| Compound | Space group | Case | Method | Result |
|---|---|---|---|---|
| NaY2ScS4 | C2/m, monoclinic | under uniaxial strain of +3% in the [010] direction | PBE | V/N 20.8 A^3/atom |
| alpha-CuInSe2 | - | (001) biaxial strain, ε = -1.5% | PET-OMat-S+D3(BJ) (machine-learned potential) | ΔE vs. the undeformed cell 1.840 meV per atom; mean in-plane stress σ_∥ (positive = tensile) -0.832 GPa |